Computed values

compound & space group & case & functional & formation energy for EF in the middle of the band gap [eV] \\
\hline
half-Heusler TaRuSb & - & As_Sb, growth conditions giving the lowest defect formation energy & r2SCAN with HSE06 band edges & 0.23 \\
ZnGa2SiAs4 & #121 & Al_Zn, growth conditions giving the lowest defect formation energy & r2SCAN with HSE06 band edges & 0.47 \\